First-principles data

| formula | system | method | remark | adsorption energy E_ads before reaction (negative = exothermic) [eV] | relative energy of the product (separated reactants = 0) [eV] |
|---|---|---|---|---|---|
| (100) silicon with a 2×1 dimer reconstruction and every dimer atom singly H-terminated | etch step H2O2(g) → H2O (near the surface, with no covalent bond to it) + O (on the site's neighbour Si and a further Si), with the surface's Si-Si parted (the first reaction of H2O2 near the Si-Si back bond of (*Si)2(*SiH)SiH; biaxially strained by +2%), 1.23 nm² surface cell | HSE06-D3(BJ)//r2SCAN+rVV10 | not checked against measurements | -0.27 | -4.97 |